DFT results

* MgBaSiS₄ (space group No. 11), cesium on the barium site, 1/4 substitution: HSE06 hybrid DFT theoretical widest band gap in the vicinity of the Fermi level 3.302 eV, theoretical HOMO-LUMO gap 0.000 eV
* InCd₂AgS₄ (space group No. 121), aluminum on the indium site, 1/5 substitution: HSE03 theoretical widest band gap in the vicinity of the Fermi level 1.696 eV, theoretical HOMO-LUMO gap 1.696 eV
* Zn₃Hg₄CdTe₈ (space group No. 8), gallium on the mercury site (site 1 of 4), 1/12 substitution: HSE06 hybrid DFT theoretical widest band gap in the vicinity of the Fermi level 0.203 eV, theoretical HOMO-LUMO gap 0.000 eV
* Cu₂LuLaO₂Se₂ (space group No. 99): EV93 theoretical widest band gap in the vicinity of the Fermi level 1.350 eV, theoretical HOMO-LUMO gap 1.350 eV
* Sn₂Pb₄STe₅ (space group No. 156), iodine on the tellurium site (site 3 of 5), 1/20 substitution: HSE06 hybrid DFT theoretical widest band gap in the vicinity of the Fermi level 0.847 eV, theoretical HOMO-LUMO gap 0.000 eV
* Mg₂GeSiN₄ (space group No. 31), iron on the silicon site, 1/4 substitution: CAM-B3LYP (remark: doubtful) theoretical widest band gap in the vicinity of the Fermi level 4.294 eV
* Al3NP2 (space group P-4m2), neutral P-on-Al antisite (site 2 of 3), 48-atom cell: MS0 theoretical widest band gap in the vicinity of the Fermi level 0.679 eV, theoretical HOMO-LUMO gap 0.000 eV
* tetragonal trilead tetraoxide: B3LYP theoretical widest band gap in the vicinity of the Fermi level 2.475 eV, theoretical HOMO-LUMO gap 2.475 eV; vs experiment: band gap 2.25 eV (red lead)